C2H6* on Pt(111) was studied in detailed balance with unit sticking on optB88-vdW//rev-vdW-DF2 (remark: the same calculation in rev-vdW-DF2 missed its lab check on binding energies), where its base-10 logarithm of the desorption rate constant in s⁻¹ at 200 °C equals 10.6, its base-10 logarithm of the desorption rate constant in s⁻¹ at 300 °C equals 11.1 and its base-10 logarithm of the desorption rate constant in s⁻¹ at 400 °C equals 11.5.
MoSi2 deposition via MoO2Br2(g) + 5 SiH2Cl2(g) → MoSi2(s) + SiBr2(g) + 2 SiO(g) + 10 HCl(g) was studied in ωB97M(2) with measured sublimation enthalpies and rev-vdW-DF2's formation energy of the solid (remark: the same calculation in ωB97M-V missed its lab check), where its change in enthalpy on reaction, ΔH, at 298 K equals 8.43 eV.
monoclinic P21/c Hf0.5Zr0.5O2 with 12.5% cation-site Y doping and 3.12% of O sites vacant for charge compensation (on a (001) polar-phase template at +2% epitaxial strain, in its own energetically favored orientation, one Hf14Zr14Y4O62 quasirandom configuration) was studied in r²SCAN+rVV10, where its mean atomic charge of Y from Bader analysis equals 2.24 e, its mean atomic charge of Hf from Bader analysis equals 2.71 e, its mean atomic charge of Zr from Bader analysis equals 2.68 e and its mean atomic charge of O from Bader analysis equals -1.36 e.
Within optB88-vdW//r²SCAN+rVV10, the reaction C6H6 → C6H5* + H* (by C-H scission) on bare Mo(110) (1.12 nm² cell) (remark: r2SCAN+rVV10 missed its lab check on barriers) is found to have a ΔE‡ (from the adsorbed state) of 0.89 eV and a transition-state energy relative to the separated reactants of -1.43 eV.
Within transition-state theory with Eckart tunneling on PBE0-D3(BJ)//ωB97X-D3(BJ), the gas-phase reaction HfCpCl3 + SiH(NH2)3 → HfHCpCl2 + SiCl(NH2)3 (second reactant: a molecular model of a hydride on nitride; surface modeled: silicon nitride) (remark: not checked against measurements; another of the model's groups binds in the highest saddle, which may lie too low) is found to have a log10 of the high-pressure-limit rate constant (cm³ molecule⁻¹ s⁻¹) at 100 °C of -20.2, a log10 of the high-pressure-limit rate constant (cm³ molecule⁻¹ s⁻¹) at 200 °C of -18.7, a log10 of the high-pressure-limit rate constant (cm³ molecule⁻¹ s⁻¹) at 300 °C of -18.4 and a log10 of the high-pressure-limit rate constant (cm³ molecule⁻¹ s⁻¹) at 400 °C of -18.2.
H interstitial (H_i) near the interface, nitrided SiO2 on 4H-SiC polar faces (1.2 Å into the amorphous SiO2 from interface 2, the C face, (000-1), of 4H-SiC against nitrided SiO2, bonded to 1 N at charge +1, bonded to 1 O at charge -1) was studied in TASK (remark: one site in one model; the H stays a proton, with its electrons on the stack's own atoms; its depth differs with its charge; the same calculation in HSE06 missed its lab check), where its U_eff (q = 0) equals -0.13 eV.
Within optB88-vdW//rev-vdW-DF2, an adlayer of Me-amd on Ru/Si-terminated CsCl-type RuSi(110) (0.97 nm² cell, Me-amd: N,N'-dimethylacetamidinate) (remark: not checked against measurements; the surface itself rearranges; at best metastable in rev-vdW-DF2; a forced packing, past saturation) is found to have a mean formation energy per adsorbate at 5.1 per nm², referenced to CH4(g), NH3(g) and H2(g) of 4.94 eV.
The etch step (*Ge)2GeF2 + HF(g) → (*Ge)GeF3 + *GeH (HF breaking the Ge-Ge back bond; once the site has reacted with 1 HF) on Si0.5Ge0.5(100)-(2×1), with one H on each dimer atom (in-plane supercell area: 1.22 nm2) was studied in rev-vdW-DF2//r²SCAN+rVV10 (remark: r2SCAN+rVV10 missed its lab check on barriers; one random arrangement of the alloy), where its ΔE‡ relative to the adsorbed state equals 1.78 eV, its transition-state energy relative to the separated reactants equals 1.36 eV and its energy barrier for the back reaction equals 1.39 eV.
the reaction CH3CH2OH* + Cl* → CH3CH2O* + HCl* on Rh(111) precovered with 6.0 Cl per nm² (periodic surface cell of 1.01 square nanometres) was studied in harmonic transition-state theory on RPBE//rev-vdW-DF2, where its base-10 logarithm of the per-site forward rate constant in s⁻¹ at 200 °C and unit coverages equals -5.3, its base-10 logarithm of the per-site forward rate constant in s⁻¹ at 300 °C and unit coverages equals -2.3, its base-10 logarithm of the per-site forward rate constant in s⁻¹ at 400 °C and unit coverages equals -0.2 and its 300 °C reverse rate constant per site at unit coverages, log10(k/s⁻¹) equals 7.2.
Tricarbonyl(trimethylenemethane)ruthenium adsorbed on a full inhibitor layer of butylphosphonic acid (bound by BuPO3H2 + OH* → PC4H10O3* + H2O; 4.5 per nm²), less one molecule per cell, on hydroxylated monoclinic ZrO2(-111), with 4.5 bridging OH per nm² (1.33 nm² cell) was studied in r²SCAN+rVV10 (remark: the reference layer relaxed to a lower form), where its closest O···H contact, O of the molecule to H of an inhibitor equals 2.69 Å, its height of the precursor's Ru relative to the undisturbed layer's topmost non-H atom equals 0.1 Å and its total Bader charge of the adsorbed molecule equals -0.02 e.
Within r²SCAN+rVV10, the reaction H(surface) + 1/2 F2(g) → F(surface) + 1/2 H2(g) on Si(110):H, one H on each top Si atom, after substituting F for 4.8 H per nm² (in-plane supercell area: 1.25 nm2) (remark: this method missed its lab check on metals) is found to have an avg. reaction energy, zero to current coverage of -3.82 eV.
gas-phase negative ion formation via e⁻ + ZnHBr → ZnH⁻ + Br was studied in PBE0-D3(BJ)//ωB97X-D3(BJ) (remark: not checked against measurements), where its thermochemical threshold E_th(0 K) equals 3.26 eV.
Within HSE06 on r²SCAN geometries, an In atom (neighbours O at 2.05, 2.06, 2.12, 2.16 and 2.20 Å; nearest metal Zn at 3.10 Å; 5.12 Å from the defect) at an O vacancy (charge +1; the missing O was bonded to 1 Ga and 2 Zn; nearest metals Ga at 1.5 Å, Zn at 1.8 Å, Zn at 2.1 Å, Zn at 3.4 Å and Ga at 3.6 Å) in reduced-density amorphous InGaZnO4 (ρ = 5.24 g cm⁻³) (remark: a learned potential made the glass; this form is never the stable one in HSE06) is found to have an atomic s spin population ρ_s in the PAW sphere of 0.003 electrons, a n_p↑ − n_p↓ within the atomic PAW sphere of 0.002 electrons and a net spin of d character in the atom's projector augmented-wave sphere of 0.001 electrons.
gaseous Pd(OAc) (name: (acetato)palladium) was studied in ωB97M-V//ωB97X-D3(BJ) (remark: spin-contaminated; lacks the spin-orbit correction), where its Pd 4d character of the vertically ionized orbital equals 59 %, its O 2p character of the vertically ionized orbital equals 37 % and its RMS radius of the vertically ionized orbital equals 1.5 Å.
The reaction O-H* + GaMe3 → O-GaMe2* + CH4 (first ligand exchange) on mixed OH- and H-terminated Ge(100)-(2×1), one of each on every dimer, OH all on one side of the dimer row (1.28 nm² simulation cell) was studied in transition-state theory on ωB97M-V//r²SCAN+rVV10 with a CCSD(T) cluster correction (remark: r2SCAN+rVV10 missed its lab check on barriers), where its log10 r (r in s⁻¹ per free site), from the gas phase at 1 Torr and 200 °C equals -1.2, its log10 r (r in s⁻¹ per free site), from the gas phase at 1 Torr and 300 °C equals -1.0, its log10 r (r in s⁻¹ per free site), from the gas phase at 1 Torr and 400 °C equals -0.8, its log10[k(100 °C)/s⁻¹], starting from the adsorbed state equals -2.3, its log10[k(200 °C)/s⁻¹], starting from the adsorbed state equals 0.9 and its log10[k(300 °C)/s⁻¹], starting from the adsorbed state equals 3.0.
the gas-phase dissociative electron attachment e⁻ + SiEt(OMe)2 → SiEt(OMe)⁻ + OCH3 was studied in r²SCAN-D4//ωB97X-D3(BJ) (remark: not checked against measurements), where its thermochemical threshold E_th(0 K) equals 3.03 eV.
the tetragonal polymorph of HfO2 (P42/nmc) with tellurium replacing 3.12% of the host cations (fully relaxed, single Hf31TeO64 SQS) was studied in HSE06 on r²SCAN+rVV10 geometries (remark: not checked against measurements), where its top of the occupied states relative to that of the polar Pca2_1 phase, anion-aligned equals -0.14 eV and its conduction band minimum relative to that of the polar Pca21 phase (aligned at the anions) equals 0.21 eV.
the gas-phase dissociative ionization e⁻ + Ru(CO)(PH3) → Ru(CO)⁺ + PH3 + 2 e⁻ was studied in PBE0-D3(BJ)//ωB97X-D3(BJ) (remark: not checked against measurements; a ground state's spin is unsure), where its thermochemical threshold E_th(0 K) equals 8.94 eV.
an isolated Ti⁰–Sb⁰ atom pair (vs. E_cm, classical scattering on the repulsive part of V(r), lowest state found) was studied in scalar-relativistic LDA (remark: not checked against measurements), where its cross section for momentum transfer at an energy of 100 eV equals 4.59 Å², its cross section for momentum transfer at an energy of 300 eV equals 2.79 Å², its cross section for momentum transfer at an energy of 1000 eV equals 1.44 Å² and its cross section for momentum transfer at an energy of 3000 eV equals 0.739 Å².
substitutional Ti on the Al site at the Σ3 (111)[1-10] symmetric tilt grain boundary of CsCl-type NiAl (solute at its minimum-energy site, area per solute 0.57 nm²) was studied in r2SCAN, where its shortest Ti-Ni distance from the solute equals 2.40 Å, its shortest Ti-Al distance from the solute equals 2.91 Å, its Bader charge of the Ti solute equals 1.39 e and its Voronoi volume of the Ti solute equals 13.1 Å3.
Y substituting for In at the (111) coherent twin boundary in cubic InP in #216 (rotation twin boundary, defect charge 0, with respect to the same defect in the bulk) was studied in r²SCAN (VASP) (remark: not checked against measurements), where its relative defect energy ΔE at a hexagonal (h) site 1.3 Å from the fault mid-plane towards the anion-polar face equals -0.045 eV, its segregation energy in a cubic-stacked layer 2.1 Å from the fault centre towards the cation face equals -0.052 eV, its E_site (cubic stacking, 4.7 Å from the fault midplane toward the anion face) equals -0.006 eV and its segregation energy in a cubic-stacked layer 5.6 Å from the fault centre towards the cation face equals 0.000 eV.
the aqueous cleavage of the Si-N bond of SiF3-N(SiH3)2 (a cluster model of silicon nitride) by water (helped by NH4⁺) (3 further explicit waters, etchant at 1 mol/L, associative path) was studied in ωB97M-V/C-PCM//B3LYP-D4 (remark: this method missed its lab check), where its relative Gibbs energy of the pre-reactive complex (25 °C, separated reactants as zero) equals 37.7 kJ/mol, its first transition-state free energy referenced to the reactants at infinite separation (silicon–oxygen bond formation, 25 °C) equals 49.2 kJ/mol, its Gibbs free energy of the first intermediate (adduct) relative to the separated reactants at 25 °C equals 31.5 kJ/mol, its relative Gibbs energy of the adduct INT2 (25 °C, separated reactants as zero) equals 32.8 kJ/mol, its Gibbs energy ΔG of transition state 3 (hydrogen transfer step) with respect to infinitely separated reactants at 25 °C equals 54.2 kJ/mol and its ΔG(INT3, adduct) vs. separated reactants at 25 °C equals 22.0 kJ/mol.
NiAs-type SnIr (cell and coordinates from the r²SCAN meta-GGA) was studied in PBEsol, where its ρλ along the a axis at constant λ equals 9.91 ×10⁻¹⁶ Ω m², its product of bulk resistivity and electron mean free path for current along c, with constant mean free path equals 14.4 ×10⁻¹⁶ Ω m² and its ρ·λ (constant-MFP model, with ρ taken as 3/Tr σ) equals 11.1 ×10⁻¹⁶ Ω m².
Within r²SCAN + T-matrix and Boltzmann transport, a vanadium atom occupying a gallium lattice site in 3C-GaP (neutral defect with 2 unpaired electrons, concentration 1 × 10²⁰ cm⁻³) (remark: this method missed its lab check; leaves out scattering by the defect's spin or reorientation) is found to have a mean defect scattering rate of 0.5 THz phonons of 0.0080 ns⁻¹, a mean defect scattering rate of 1 THz phonons of 0.14 ns⁻¹, a mean defect scattering rate of 1.5 THz phonons of 0.90 ns⁻¹, a mean defect scattering rate of 2 THz phonons of 3.7 ns⁻¹ and a mean defect scattering rate of 3 THz phonons of 21 ns⁻¹.